Calculated properties

Formula, Space group, System, Theory, Remark, Result
"NH2/NH-terminated β-Si3N4(0001) (6.0 NH2 nm⁻², 6.0 NH nm⁻²)", -, "band of the symmetric N-H stretch of weakly hydrogen-bonded NH2 bonded to Si (3 modes per cell) at the reacting site after the step N-H* + SiMe3(NMe2) → N-SiMe2(NMe2)* + CH4, 1.5 nm² supercell", PBEsol, the product may have lower forms, average length of the stretching bonds 1.024 angstrom
gaseous AlMe2(OH2), -, name: aquadimethylaluminium, binary-encounter-Bethe (BEB) theory on Hartree-Fock orbitals with an ωB97M-V threshold, not checked against measurements, Maxwellian EII rate coefficient at kT_e = 2 eV 1.8e-15 m³/s; Maxwellian EII rate coefficient at kT_e = 3 eV 7.3e-15 m³/s; Maxwellian EII rate coefficient at kT_e = 5 eV 2.9e-14 m³/s; Maxwellian EII rate coefficient at kT_e = 10 eV 1.1e-13 m³/s
clean (001) surface of monoclinic HfO2, -, "ordered monolayer of the carboxylic acid C11H5F17O2 (R-COOH → RCOO* + H*, R = 1H,1H,2H,2H-perfluorodecyl, H* on a surface anion)", rev-vdW-DF2, "not checked against measurements; a small difference, which magnifies errors; at one density or more, includes a rearrangement of the surface", ΔE_rxn per additional molecule for a coverage change from 1.90 to 2.53 nm⁻² (exothermic if negative) -2.8 eV; ΔE_rxn per additional molecule for a coverage change from 2.53 to 3.79 nm⁻² (exothermic if negative) -2.5 eV
SiO2 on 4H-SiC(11-20), -, mean line of the regular Si atoms inside the amorphous SiO2 in a stack, HSE06 ΔSCF, one small model of the interface; includes this model's interface dipole, "EB(Si 2p) relative to E_VBM(4H-SiC), calibrated to one measured peak 101.69 eV"
Ir, Fm-3m, "Al_Ir-N_i pair, 3.24 Å pair in a 108-site cell, 2 host atoms common to both first shells, N–Ir coordination number 4", RPBE on rescaled r2SCAN geometries, "not checked against measurements; the interaction reaches far, so further shells and periodic images may matter", binding energy of the complex (positive if association is favoured) 0.000 eV
"O_i defect in amorphous In-Ga-Zn oxide, cation ratio In:Ga:Zn = 4:2:3", -, "site hosting a peroxo group at defect charge 0, one O having Zn and In neighbors at 1.91 and 2.18 Å respectively, its partner three In at 2.22, 2.28 and 2.31 Å", HSE06, "a learned potential made the glass; not checked against measurements, and a related check on crystals missed; the RPA puts such levels lower in energy; one site in one model", Ec − ε(2-/0) 1.08 eV
rhombohedral Bi2Te3, R-3m, interstitial B, r2SCAN+rVV10 with HSE06 band edges + a hydrogenic model with r2SCAN's band mass, "a lower state may be missing; spin-orbit coupling matters here, and is left out; this method missed its lab check", ε(0/+) − Ev 0.84 eV; Ec − ε(0/+) 0.00 eV
the gas-phase insertion Co(tmeda)Cl2 + SiCl2 → Co(SiCl3)(tmeda)Cl, -, tmeda: tetramethylethylenediamine, r2SCAN-D4//ωB97X-D3(BJ), the same calculation in ωB97M-V missed its lab check on transition metals' reaction enthalpies, enthalpy of reaction at 298 K -154.3 kJ mol⁻¹
the gas-phase dissociation SiHCl2I → SiCl2I + H, -, -, r2SCAN-D4//ωB97X-D3(BJ), not checked against measurements, ΔE_diss(0 K) 3.54 eV
C15 ZrMo2, Fd-3m, -, r2SCAN, not checked against measurements, electron-phonon coupling constant λ 0.291; electron–phonon transport coupling parameter 0.301; logarithmic average phonon frequency ω_log 18.8 meV
a-In–Ga–Zn–O with cation ratio In:Ga:Zn = 5:1:3, -, "In atom (bonded to 5 O at 2.11 to 2.17 Å), quenched sample no. 1, free of defects", LAK on r2SCAN geometries, "such values missed their lab check, which had only other elements; a learned potential made the glass", ¹¹⁵In NMR quadrupolar coupling parameter C_Q 136 MHz
amorphous InGaZnO4 of low density (5.53 g/cm³), -, "O atom (bonded to 2 In and 1 Zn; 2.87 Å from the defect) at interstitial H (charge -1; as H on metal; nearest metals In at 1.8 Å, In at 2.1 Å, Zn at 2.9 Å, In at 3.4 Å and In at 3.5 Å)", LAK on r2SCAN geometries, such values missed their lab check; a learned potential made the glass; usually not the lowest form at this charge, nuclear quadrupole coupling constant C_Q of ¹⁷O 5.09 MHz
"initially bare Si(100), with buckled dimers (p(2×2)), after adsorbing 3.4 H per nm²", -, "removal of one surface atom as SiH4(g), 1.18 nm² cell", rev-vdW-DF2//r2SCAN+rVV10, not checked against measurements; an upper bound, "lowest removal energy found among the sites, with any ligands supplied by the surface 5.16 eV"
"dimerized Ge(100) slab (2×1 reconstruction, one terminal H per dimer atom)", -, "band of the rock of CH3 bonded to Si (mixed with the antisymmetric Si-C stretch of CH3 bonded to Si; the 2nd highest in wavenumber of 3 such; 2 modes per cell) at the reacting site after the step Ge-H* + SiMe3(NMe2) → Ge-SiMe3* + HNMe2, 1.3 nm² supercell", r2SCAN+rVV10, the product may have lower forms, band composition (share of the assigned motion) 58 %
shorted MIM capacitor with a wurtzite Al0.67Sc0.33N(0001) dielectric and Al(111) electrodes, -, "8 cation planes thick, ordered alloy with zigzag chains of the rarer cation, fcc Al strained to fit the film, abrupt single-domain model, with 1/3 H added for each outermost cation at its top interface, polarized away from the top interface", r2SCAN+rVV10, not checked against measurements; an electrode reconstructed; an electrode reconstructed in the reference capacitor; includes any change in the interface's reconstruction, "energy change from the stoichiometric interface (relative to H2 at 0 K, uncorrected) 0.04 eV per H added"
(101)-oriented α-cristobalite SiO2 with 2.4 O–TMS and 2.4 OH surface groups per 100 Å², -, "band of the Si-O stretch of OH bonded to Si (mixed with the motion of the slab's own bonds; 4 modes per cell), 1.6 nm² supercell", r2SCAN+rVV10, such values missed their lab check in r2SCAN+rVV10; one of several forms of this termination, harmonic wavenumber of the lowest mode in the band 955 cm^-1; highest harmonic normal-mode frequency within the band 964 cm^-1